Simulation summary

With DFT (PBEsol), we obtain for Al1 Ga2 N5 Sc2 (space group I-4m2) a calculated band gap of 2.19 eV.
Calculations on ordered InSe₀.₇₅S₀.₂₅ (space group P3m1) (-1% biaxial strain parallel to (0001)) with SevenNet-0+D3(BJ) (machine-learned potential) yield a volume of 28.5 Å³ per atom.